{"compound": "monoclinic InSH", "space_group": "Pm", "method": "mBEEF", "remark": "doubtful: it includes the strain energy of another functional's geometry", "formation enthalpy [eV atom⁻¹]": -0.43}
{"compound": "trigonal NiAgB2F8", "space_group": "P-3m1", "method": "r2SCAN", "formation enthalpy [eV atom⁻¹]": -2.36}
{"compound": "tetragonal FeCo2Sn", "space_group": "P4/mmm", "method": "PBEsol", "formation enthalpy [eV atom⁻¹]": 0.03}
{"compound": "rhombohedral HfV2CrC4", "space_group": "R3m", "method": "SevenNet-l3i5 (machine-learned potential)", "formation enthalpy [eV atom⁻¹]": -0.42}
{"compound": "monoclinic La4H11F", "space_group": "Cm", "method": "PET-MAD-S 1.6 (machine-learned potential)", "formation enthalpy [eV atom⁻¹]": -0.98}
{"compound": "full-Heusler MnIr2Si", "method": "SevenNet-0 (machine-learned potential)", "formation enthalpy [eV atom⁻¹]": -0.47}
{"compound": "monoclinic In5GaAl2Sb8", "space_group": "Cm", "method": "PET-OMat-S (machine-learned potential)", "remark": "doubtful: it relaxed to a cell whose proportions differ from the given one's by over 8%", "formation enthalpy [eV atom⁻¹]": 0.02}
{"compound": "tetragonal MgZrPd2", "space_group": "I4mm", "method": "MACE-MPA-0 (machine-learned potential)", "formation enthalpy [eV atom⁻¹]": -0.67}
{"compound": "CoPd2", "space_group": "C2/m", "system": "spins ferromagnetic", "method": "AM05", "remark": "doubtful: it includes the strain energy of another functional's geometry", "formation enthalpy [eV atom⁻¹]": 0.05}
{"compound": "rhombohedral Al8NAs4Sb3", "space_group": "R3m", "method": "r2SCAN", "formation enthalpy [eV atom⁻¹]": -0.35}
{"compound": "Nb2W3Sn", "space_group": "Cmmm", "method": "PBEsol", "formation enthalpy [eV atom⁻¹]": 0.15}
{"compound": "orthorhombic BaInCuS3", "space_group": "Cmcm", "method": "PET-OMAD-S (machine-learned potential)", "formation enthalpy [eV atom⁻¹]": -1.04}
{"compound": "rhombohedral HfTa2CrC3", "space_group": "R3m", "method": "r2SCAN", "formation enthalpy [eV atom⁻¹]": -0.60}
{"compound": "tetragonal ScZrCoZn", "space_group": "P4mm", "method": "r2SCAN", "formation enthalpy [eV atom⁻¹]": -0.36}
{"compound": "triclinic C16H11ClO", "space_group": "P1", "method": "mBEEF", "remark": "doubtful: it includes the strain energy of another functional's geometry", "formation enthalpy [eV atom⁻¹]": -0.12}
{"compound": "monoclinic Hf2Mn", "space_group": "C2/m", "method": "r2SCAN", "remark": "doubtful: a missing or small moment may come from starting with too little spin, or none", "formation enthalpy [eV atom⁻¹]": 0.14}